Computed values

Si(001)-(2×1) surface terminated with hydrogen except at the reaction site, band of the antisymmetric deformation of GeH3 bonded to Ge (2 modes per cell) at the reacting site before the step GeH3* → GeH* + H2(g) (at the two atoms of one dimer (Ge-GeH3 and Ge-H)), 2.4 nm² cell
functional: rev-vdW-DF2
remark: not checked against measurements
integrated IR absorption intensity per cell, polarised along the surface normal: 1.5 km/mol

polar orthorhombic (Pca21) Hf0.5Zr0.5O2 with Cd on 3.12% of the cation sites and compensating vacancies on 1.56% of the O sites, stress-free, one quasi-random Zr16Hf15CdO63 cell
functional: hybrid DFT (HSE06)
remark: not checked against measurements
VRH bulk modulus: 210 GPa
G$_{VRH}$: 106 GPa

SiO$_{2}$ on strained Si$_{0.75}$Ge$_{0.25}$(001), lattice-matched in-plane to Si, Si dangling bond (backed by two Si and one Ge, a centre of the Pb family) near the interface, 0.9 Å into the Si0.75Ge0.25 from interface 1, total charge 0, reaction: Si• + NH3 → Si-NH2 + H
functional: DFT (r2SCAN)
remark: one path at one site in one model; the bonds that change differ from those named; the released atom ends up bonded, not free; may include a change elsewhere in the stack; the products have a lower arrangement; not checked against measurements
E$_{FS}$ − E(DB⁰) − E(NH$_{3}$, gas): 0.07 eV

pair of neutral N and S atoms in vacuum, lowest electronic state found, spin-unrestricted
functional: scalar-relativistic Hartree-Fock
remark: unlike r2SCAN's
2M_S at R = 0.2 Å: 3
2M_S at R = 0.6 Å: 3

tungsten ad-atom on a free-standing single sheet of hexagonal BN
functional: r²SCAN+rVV10
equilibrium charge state at midgap: 0.00 e

gas-phase dissociative ionization e⁻ + ZrCp2Cl2 → ZrCp2Cl⁺ + Cl + 2 e⁻
functional: r²SCAN-D4//ωB97X-D3(BJ)
remark: not checked against measurements
thermodynamic energy threshold E$_{thr}$ at 0 K: 10.52 eV

one additional N atom incorporated in an amorphous Ta$_{2}$N matrix, in one cell, at the most stable site, with nearby atoms Ta 2.10, Ta 2.11, Ta 2.15, Ta 2.17, Ta 2.20, Ta 2.22 Å away, without zero-point energy
functional: PBEsol on rescaled r²SCAN geometries
remark: not checked against measurements; a learned potential made the glass
E$_{sol}$ (most stable site, per atom, vs. N$_{2}$ gas): -2.74 eV

amorphous In-Ga-Zn oxide (In:Ga:Zn = 1:1:2), O atom (neighbours Ga at 1.86 Å (which has 4 O), Zn at 2.04 Å (4 O), In at 2.13 Å (4 O), In at 2.46 Å (6 O); 2.4 Å from the defect) at an O vacancy holding one H (charge +1; as H on metal; the missing O was bonded to 1 In, 1 Ga and 2 Zn; nearest metals Zn at 2.0 Å, Zn at 2.0 Å, In at 2.2 Å, Ga at 2.5 Å and Zn at 3.4 Å)
functional: HSE06 on r²SCAN geometries
remark: such values missed their lab check; a learned potential made the glass
¹⁷O quadrupole coupling constant (C_Q): 4.16 MHz
η$_{Q}$: 0.18

bare a-InGaZnO$_{4}$, surface O atom (bonded to Ga, and to W of the adsorbate; 0.2 Å below the adsorbate-free surface's top heavy atom) beside intact adsorbed WF6, coverage 0.86 per nm²
functional: r²SCAN on r²SCAN+rVV10 geometries
remark: one small patch, and a learned potential made the glass; partly dissociated, with a bond stretched by over 18%; a bond of the surface opens
initial-state Bader charge of O (no core hole): -1.02 e
Bader charge on O in the core-hole state, including the charge of the hole: -0.65 e

B1 MgO, Sr substituting for Mg (SrMg), neutral, 1e20 defects/cm³
functional: r²SCAN + T-matrix and Boltzmann transport
remark: this method missed its lab check
average phonon-defect scattering rate at 2 THz: 0.90 ns⁻¹
average phonon-defect scattering rate at 3 THz: 5.7 ns⁻¹
average phonon-defect scattering rate at 4 THz: 42 ns⁻¹
average phonon-defect scattering rate at 6 THz: 150 ns⁻¹
average phonon-defect scattering rate at 8 THz: 91 ns⁻¹
average phonon-defect scattering rate at 12 THz: 180 ns⁻¹

α-Al$_{2}$O$_{3}$, Li substituting for Al (LiAl), in its lowest form at each charge
functional: hybrid DFT (HSE06)
remark: the supercell may bias an open shell's anisotropy; not checked against measurements
ε(-1/-2) − E$_{VBM}$ at ΔV/V = -1.5% (hydrostatic): 1.477 eV
ε(-1/-2) − E$_{VBM}$ at ΔV/V = +1.5% (hydrostatic): 1.458 eV
(-1/-2) charge transition level above the VBM at -2% biaxial strain in the (001) plane: 1.431 eV
(-1/-2) charge transition level above the VBM at +2% biaxial strain in the (001) plane: 1.311 eV
thermodynamic transition level (-1/-2) relative to the valence band maximum, uniaxial stress along [100] giving -1% strain, energetically preferred orientation: 1.461 eV
thermodynamic transition level (-1/-2) relative to the valence band maximum, uniaxial stress along [100] giving +1% strain, energetically preferred orientation: 1.439 eV

the gas-phase dissociation PbOF2 → PbOF + F
functional: CCSD(T)//ωB97X-D3(BJ)
remark: not checked against measurements
ΔE$_{diss}$(0 K): 2.38 eV

hydroxylated m-HfO$_{2}$($\bar{1}$11) (2.3 terminal OH and 2.3 μ-OH per nm²), band of the antisymmetric C-H stretch of CH3 bonded to N (the higher in wavenumber of 2 such; 2 modes per cell) at the reacting site after the step O-H* + SiMe2(NMe2)2 → O-SiMe2(NMe2)* + HNMe2, 1.3 nm² cell
functional: rev-vdW-DF2
remark: the product may have lower forms
average interatomic distance in the bonds that stretch: 1.098 angstrom

Si$_{0.5}$Ge$_{0.5}$(001)-2×1 with H surface coverage, in-plane lattice constant fixed to that of Si (ε = −2.0%), reaction Ge2H6(g) + H* → GeH3* + GeH4(g) (exchange with a surface group; the molecule's Ge atom gives one of its own H atoms to the leaving group, and takes the surface's) at a surface Si atom, 2.36 nm² cell
functional: transition-state theory on HSE06-D3(BJ)//r²SCAN+rVV10
remark: not checked against measurements; a lower path may exist; one random arrangement of the alloy
lg(k/s⁻¹), adsorbed state → TS, at 800 °C: 4.7
lg(k/s⁻¹), adsorbed state → TS, at 1000 °C: 6.1

one Ta atom on suspended single-layer 1H-NbS$_{2}$ with two vertically aligned S vacancies, one per face, at its deepest site
functional: rev-vdW-DF2
distance from the sheet's mid-plane: 0.45 angstrom
net Bader charge of Ta: 1.19 e
site-projected moment of Ta (Hirshfeld scheme): 0.00 μB
total spin magnetic moment: 0 μB
shortest tantalum–sulfur distance: 2.38 angstrom
shortest tantalum–niobium distance: 2.74 angstrom

the reaction Al(N(CH3)2)(CH3)2* → Al(N(CH3)2)(CH3)* + CH3* on Mo(111)
functional: rev-vdW-DF2
remark: the saddle has no imaginary mode on a rigid slab
Al-C bond length in the transition state (breaking bond): 2.67 angstrom
net adsorbate charge at the transition state from Bader analysis: -0.38 e
ZPVE correction to the forward barrier height: -0.03 eV